Within r2SCAN with HSE06 band edges, holmium substituting for sodium in Na2LuMoO4(PO4) (space group Ibca) (remark: further charges may be stable) is found to have a number of unpaired non-4f electrons (q = +2) of 0.00, a number of unpaired non-4f electrons (q = +1) of 1 and a number of unpaired non-4f electrons (q = 0) of 2.
Holmium substituting for calcium in Sr5CaAl2O8F2 (space group Fmm2) was studied in r2SCAN with HSE06 band edges (remark: further charges may be stable), where its number of unpaired non-4f electrons (q = +1) equals 0.00 and its number of unpaired non-4f electrons (q = 0) equals 1.
Within r2SCAN with HSE06 band edges, erbium substituting for calcium in Ba2CaC6O6N6 (space group R-3) is found to have a number of unpaired non-4f electrons (q = +1) of 0.00, a number of unpaired non-4f electrons (q = 0) of 1, a number of unpaired non-4f electrons (q = -1) of 0.00 and a number of unpaired non-4f electrons (q = -3) of 0.00.
Praseodymium substituting for copper in CuMgVO4 (space group Cmcm) was studied in r2SCAN with HSE06 band edges (remark: further charges may be stable), where its number of unpaired non-4f electrons (q = +2) equals 0.00, its number of unpaired non-4f electrons (q = +1) equals 1 and its number of unpaired non-4f electrons (q = 0) equals 2.